1. dissociation of adsorbed HCOOH into adsorbed CHOH and O on PF3-precovered Mo(110) (3.6 PF3 per nm²), simulation cell of 1.12 nm² in the surface plane: optB88-vdW//rev-vdW-DF2 (remark: not checked against measurements) reaction energy (each species adsorbed separately) -1.19 eV
2. the reaction MoOCl4* → MoCl4* + O* on Si-terminated tetragonal MoSi2(112) precovered with 16.9 Si per nm², 1.24 nm² cell: r2SCAN+rVV10//rev-vdW-DF2 (remark: this method puts whole depositions too far uphill; the surface itself rearranges; the layer rearranges into a lower form than its reference; the layer has a lower arrangement that the search missed) reaction energy (each species adsorbed separately) -1.42 eV
3. Al2O3(0001) (α phase, bare surface), etch step HBr(g) → Br (on 1 Al) + H (on 1 O), with the surface's O-Al and O-Al formed (HBr splitting its H-Br bond, starting over Al and O), lateral cell area of 1.37 nm²: r2SCAN+rVV10 (remark: not checked against measurements) reaction energy (from the separated reactants to the product) -2.14 eV, energy of the same dissociation (from the separated reactants to its lowest product found, which may be bonded otherwise than in the equation) -2.25 eV
4. dissociation of adsorbed N2O into adsorbed N2 and O on PF3-precovered Ir(111) (2.9 PF3 per nm²), simulation cell of 1.03 nm² in the surface plane: RPBE//rev-vdW-DF2 (remark: not checked against measurements) reaction energy (each species adsorbed separately) -2.19 eV
5. Al(iPr-amd)(CH3)2(ads) → Al(CH3)2(ads) + iPr-amd(ads) on NiAl(100) with Al termination, iPr-amd: N,N'-diisopropylacetamidinate: RPBE//rev-vdW-DF2 (remark: this method puts whole depositions too far uphill) reaction energy (each species adsorbed separately) -1.24 eV
6. the reaction SiH3CH3* → CH3* + SiH3* on Si-terminated MnP-type RhSi(011) (axes b < a < c) precovered with 12.6 Si per nm², 1.58 nm² cell: r2SCAN+rVV10//rev-vdW-DF2 (remark: not checked against measurements; the search may have missed a lower arrangement of the layer) reaction energy (each species adsorbed separately) -0.98 eV
7. amorphous SiO2 with a surface OH density of 4.1 nm⁻², reaction O-H* + O-Ti(C5H5)(NMe2)2* → (O)2Ti(C5H5)(NMe2)* + HNMe2 (later ligand exchange; following O-H* + TiCp(NMe2)3 → O-Ti(C5H5)(NMe2)2* + HNMe2; the grafted Ti is bonded to one O of the surface), periodic cell with a 1.45 nm² cross section: HSE06-D3(BJ)//r2SCAN+rVV10 with a ωB97M-V cluster correction (remark: not checked against measurements; one patch of a glass that a learned potential made) reaction energy (to the separated products) -0.04 eV, reaction energy (to the adsorbed products, before desorption) -0.46 eV, desorption energy of the gaseous product 0.41 eV
8. elementary step CH3NCH2CH(CH3)O* → CH3CHCH2NCH3* + O* on the Al/Cu-terminated θ-CuAl2(101) surface: RPBE//rev-vdW-DF2 (remark: not checked against measurements; the surface itself rearranges) reaction energy (each species adsorbed separately) -0.48 eV
9. a-GeSe2, reaction Se-Se + CH3OH → Se-OCH3 + H-Se of one molecule with one Se-Se bond, at one 2.36 Å bond picked for a low transition state, with the attacked Se bonded to 1 Ge and 1 Se, and the leaving Se to 1 Se and 1 Ge at an angle of 101° to the bond: rev-vdW-DF2 on r2SCAN+rVV10 geometries (remark: the same calculation in r2SCAN+rVV10 missed its lab check on reaction energies; a learned potential made the glass) reaction energy (from the free gas and the empty glass, negative if favourable) 0.92 eV
10. a-CaMgSi2O6, reaction Mg-O + NH3 → Mg-NH2 + H-O of one molecule with one Mg-O bond, at one 2.19 Å bond picked as typical, with the attacked Mg bonded to 6 O, and the leaving O to 1 Si, 2 Mg and 1 Ca at angles of 93°, 113° and 138° to the bond: r2SCAN+rVV10 (remark: this method missed its lab check on reaction energies; a learned potential made the glass; other bonds change too; the search is unsure in glasses with a metal) reaction energy (from the free gas and the empty glass, negative if favourable) 1.49 eV
11. elementary step SiH2I2* → SiHI2* + H* on the Ni/Si-terminated NiSi(111) surface precovered by 0.6 iPr-dad nm⁻², 1.54 nm² cell, iPr-dad: 1,4-diisopropyl-1,4-diazabutadiene: optB88-vdW//rev-vdW-DF2 (remark: not checked against measurements; an adsorbed state may be short-lived) reaction energy (each species adsorbed separately) -0.18 eV
12. CH2CHCHCH2(a) → CH2CHCHCH(a) + H(a) on the Al-terminated (10-11) face of Ni2Al3: optB88-vdW//rev-vdW-DF2 (remark: not checked against measurements) reaction energy (each species adsorbed separately) 0.40 eV